When the point defect Hg_Se× (site 2 of 3) in monoclinic ordered Hg₀.₄Zn₀.₆Se (Cm) (30-atom cell, from the pure elements) is calculated with r2SCAN+SOC (remark: doubtful: it includes the strain energy of another functional's geometry), the defect formation energy is 2.42 eV.